Mo(110) surface with a 1/2 ML (2×1) oxygen overlayer in threefold sites, Mo atom (in Cl4Mo; bonded to 4 Cl, and to 2 O of the surface) of reacted MoCl5 (split into Cl4Mo (on Mo and O) and Cl (on Mo)), surface coverage 0.89 nm⁻² by r2SCAN ΔSCF on r2SCAN+rVV10 geometries (remark: its lab check passed, but had no case like this; other products may be lower; about the mean of a spin-split line; less sure for a transition metal in a compound) => Fermi-referenced Mo 3d5/2 XPS binding energy calibrated to a single measured peak 228.74 eV, Mo 3d5/2 core-level shift with respect to the substrate line 0.84 eV, Mo 3d5/2 initial-state shift vs. the substrate line 0.82 eV, Mo 3d5/2 XPS shift due to final-state effects, measured from the substrate's own peak 0.02 eV
amorphous SiO2 with 4.1 OH per nm², Mo atom (in C8H25MoN4; bonded to 4 N, and to 2 O of the surface) of reacted Mo(NMe2)4 (turned into C8H25MoN4 (with H from the slab, on O)), coverage 0.69 per nm² by PBEsol ΔSCF on r2SCAN+rVV10 geometries (remark: its lab check passed, but had no case like this; one small patch, and a learned potential made the glass; the surface is metastable, as it has a lower form; its calibration, in a metal, may not carry over; other products may be lower; less sure for a transition metal in a compound) => molybdenum 3d5/2 ionisation energy referred to the adsorbate-free surface's vacuum level after calibration against a single measured line 233.55 eV
NiSi(010) (clean surface, Pnma indexing, b = shortest axis), Mo atom (bonded to 6 C, and to Ni of the surface) of intact adsorbed Mo(CO)6, surface coverage 0.89 nm⁻² by RPBE ΔSCF on r2SCAN+rVV10 geometries (remark: its lab check passed, but had no case like this; the thin slab distorts; the surface is metastable, as it has a lower form; its calibration, in a metal, may not carry over; at best metastable, as a reacted form is lower; a bond of the surface opens; less sure for a transition metal in a compound) => Fermi-referenced Mo 3d5/2 XPS binding energy calibrated to a single measured peak 228.11 eV
Si(100)-(2×1), with one NH2 and one H on each dimer, and every NH2 on the same side of the row, Mo atom (bonded to 2 O and 2 Cl, and to 2 N of the surface) of intact adsorbed MoO2Cl2, coverage 0.85 per nm² by PBEsol ΔSCF on r2SCAN+rVV10 geometries (remark: its lab check passed, but had no case like this; its calibration, in a metal, may not carry over; at best metastable, as a reacted form is lower; less sure, as electrons probably drifted into a level that the hole pulls down; functionals disagree widely; less sure for a transition metal in a compound) => molybdenum 3d5/2 ionisation energy referred to the adsorbate-free surface's vacuum level after calibration against a single measured line 235.05 eV
amorphous Al2O3 between Mo(110) electrodes with 6.2 more O per nm², Mo atom (bonded to 2 O at 2.06 to 2.23 Å and 7 Mo at 2.60 to 3.25 Å; 2.9 Å from the defect's centre; in the electrode's outer plane) at a Mo vacancy (0.3 Å outside the electrode's outer plane) in a stack by r2SCAN ΔSCF (remark: atoms' shifts narrowly missed their lab check; one small model of the interface; the stack has a lower, rebuilt form) => XPS binding energy of Mo 3d5/2 with respect to the Fermi level, calibrated to a single experimental line 228.13 eV, shift in the molybdenum 3d binding energy from its average in the interior of the electrode in the structure without the defect 0.06 eV
clean (111) surface of aluminum, Mo atom (in Cl2MoO2; bonded to 2 Cl and 2 O, and to 3 Al of the surface) of reacted MoO2Cl2 (split into ClMo (on Al), 2 × O (on Al) and Cl (on Al)), surface coverage 0.91 nm⁻² by RPBE ΔSCF on r2SCAN+rVV10 geometries (remark: its lab check passed, but had no case like this; its calibration, in a metal, may not carry over; other products may be lower; less sure for a transition metal in a compound) => Fermi-referenced Mo 3d5/2 XPS binding energy calibrated to a single measured peak 227.54 eV
bare hexagonal La2O3(0001), Mo atom (in ClMoO2; bonded to 2 O and Cl, and to 2 O of the surface) of the adsorbed product of the step MoO2Cl2 → MoO2Cl* + Cl*, coverage 0.83 per nm² by HSE06 ΔSCF on r2SCAN+rVV10 geometries (remark: its lab check passed, but had no case like this; its calibration, in a metal, may not carry over; the product may have lower forms; a little less sure, as it converged slowly; functionals disagree widely; less sure for a transition metal in a compound) => molybdenum 3d5/2 ionisation energy referred to the adsorbate-free surface's vacuum level after calibration against a single measured line 236.98 eV